Calculated properties

Co2Ni, (001) film, about 10 Å thick ({100} on the underlying cubic axes), with Ru for the outermost Co
functional: GGA-PBEsol
computed band gap: 0.00 eV

Ti4Ta4W3 (C2/m, No. 12)
functional: r²SCAN
computed band gap: 0.00 eV

Pd4AlGaS6 (P1, No. 1)
functional: GGA-PBEsol
computed band gap: 0.00 eV

ScInS2, (11-20)-cut slab, around 7 Å in thickness, indices relative to the ordered structure's axes, outermost S exchanged for Te
functional: r²SCAN
computed band gap: 0.99 eV

MoPt2 (Immm, No. 71), (100) slab, 5.5 Å slab
functional: vdW-DF3-opt1
computed band gap: 0.00 eV

CsK3NiO4 (Cm, No. 8)
functional: HSE
computed band gap: 1.51 eV

Pt2AuCu2Pd3 (C2/m)
functional: DFT-LDA
computed band gap: 0.00 eV

Y3NiSn5 (P-62m, No. 189), (10-10) slab, 6.6 Å slab
functional: HSE
computed band gap: 0.00 eV